With DFT-PBEsol, we obtain for BaAg3Sn intermetallic (Fmm2) a density of states within about 0.4 eV of the Fermi energy of 0.436 states/eV per atom. With DFT (LDA), we obtain for SrCaAu2Sb2 (Cm) a density of states within about 0.4 eV of the Fermi energy of 0.305 states/eV per atom.